Calculated properties

a-InGaZnO4, O atom (neighbours Zn at 1.94 Å (which has 4 O), Zn at 2.04 Å (4 O), In at 2.16 Å (5 O), In at 2.17 Å (6 O); 3.98 Å from the defect) at an O vacancy (charge 0; the missing O was bonded to 1 In, 1 Ga and 1 Zn; nearest metals Zn at 1.6 Å, Ga at 1.9 Å, In at 1.9 Å, Ga at 2.6 Å and Ga at 3.0 Å), broadened by 1 eV, energy scale aligned to the experimental peak of ZnO
functional: LAK with a full core hole on r2SCAN geometries
remark: such values missed their lab check; a learned potential made the glass
O K-edge XANES onset energy at σ = 0.25 Mb: 531.56 eV
center of mass of the O K-edge XAS spectrum between 528 and 548 eV: 538.70 eV
1st peak energy in O K-XANES (of 3 peaks): 533.6 eV
photon energy of O K-edge absorption peak 2 of 3: 537.5 eV
O K-edge absorption peak energy (3rd of 3 peaks): 542.2 eV